With HSE06 ΔSCF on r2SCAN+rVV10 geometries, we obtain for an Al atom (bonded to 3 C, and to 3 O of the surface) of intact adsorbed AlMe3 on clean α-Al$_{2}$O$_{3}$(0001) slab (0.73 nm⁻² coverage) (remark: its lab check passed, but had no case like this; at best metastable, as a reacted form is lower) an Al 2p3/2 BE shift from the substrate signal of 1.25 eV.